At the PBEsol level, Be2LiGaSe4 (I-42m) shows a lowest optical-branch frequency at the BZ center (negative for an imaginary mode) of 98.28 cm^-1, a direction-averaged optical dielectric constant of 6.346, a polarization-averaged long-wavelength refractive index of 2.519 and a birefringence Δn (n_e − n_o) of 0.056.
According to HSE06, monoclinic SbGa3Se4Te2 (No. 8) has a lowest optical-branch frequency at the BZ center (negative for an imaginary mode) of 33.19 cm^-1.